DFT-PBE predicts that K2SiAs2 in Ibam has a mass per unit volume of 2.79 g/cm³ and a cohesive energy per atom of 2.91 eV atom⁻¹.
DFT-r2SCAN gives YCu3P2 in P-3m1 a mass per unit volume of 6.35 g/cm³, an energy above the convex hull of competing phases of 54 meV atom⁻¹, a cohesive energy per atom of 4.41 eV atom⁻¹ and a DOS at the Fermi level of 0.06 per eV per atom.
DFT-PBE gives Ba2SeCl2 in P-3m1 a mass per unit volume of 4.05 g/cm³, an energy above the convex hull of competing phases of 27 meV atom⁻¹ and a cohesive energy per atom of 4.24 eV atom⁻¹.
DFT-r2SCAN predicts that barium rhodium antimonide (BaRh2Sb2) in No. 139 has a mass per unit volume of 7.80 g/cm³, a cohesive energy per atom of 4.37 eV atom⁻¹ and a DOS at the Fermi level of 0.75 per eV per atom.
r2SCAN+rVV10 predicts that Ta2NbI7 in Immm (no spin) has a mass per unit volume of 6.38 g/cm³ and a cohesive energy per atom of 3.91 eV atom⁻¹.
r2SCAN+rVV10 gives LaRh(BO3)2 in No. 148 a mass per unit volume of 5.31 g/cm³, an energy above the convex hull of competing phases of 57 meV atom⁻¹ and a cohesive energy per atom of 6.52 eV atom⁻¹.
r2SCAN+D4 gives HgHCl in No. 129 a mass per unit volume of 5.57 g/cm³ and an energy above the convex hull of competing phases of 120 meV atom⁻¹.
DFT-PBE gives FeB4 in Pnnm a mass per unit volume of 4.59 g/cm³, an energy above the convex hull of competing phases of 8 meV atom⁻¹, a cohesive energy per atom of 6.16 eV atom⁻¹ and a DOS at the Fermi level of 0.38 per eV per atom.
DFT-r2SCAN predicts that the Sr-Ca-La compound SrCaLa in No. 164 has a mass per unit volume of 3.25 g/cm³ and a cohesive energy per atom of 2.54 eV atom⁻¹.
r2SCAN+D4 predicts that (CO2)(C3N3Cl3) in C2/m has a mass per unit volume of 1.77 g/cm³ and an energy above the convex hull of competing phases of 94 meV atom⁻¹.
r2SCAN+U gives Cr2NCl3 in No. 11 a mass per unit volume of 3.62 g/cm³ and an energy above the convex hull of competing phases of 235 meV atom⁻¹.
r2SCAN+rVV10 gives TaNBr in No. 59 a mass per unit volume of 7.96 g/cm³, a cohesive energy per atom of 6.05 eV atom⁻¹ and a DOS at the Fermi level of 0.202 per eV per atom.